Simulation summary

Within HSE, Sn on Ga's site in GaAlSb2 (space group P-4m2) (an ordered alloy) is found to have a nearest-neighbour Sn–Sb distance, charge state +1 of 2.79 Å and a displacement of Sn from the lattice site in charge state +1 of 0.01 Å.